DFT results

With SevenNet-l3i5 (machine-learned potential), we obtain for orthorhombic Co2FeNi (Pmm2) an enthalpy of mixing ΔH_mix from the P-6m2 end members CoNi and CoFe of 12.35 meV per atom.